DFT results

formula	case	functional	remark	minimum Ge–H bond length [Å]	longest Ge–H bond length [Å]	z coordinate relative to the highest non-hydrogen atom of the slab without adsorbate [Å]
beta-Si₃N₄ (0001) (clean surface)	Ge atom (bonded to 4 H) of intact adsorbed GeH4, surface coverage 0.67 nm⁻²	r2SCAN+rVV10	the surface is metastable, as it has a lower form; at best metastable, as a reacted form is lower	1.50	1.64	1.9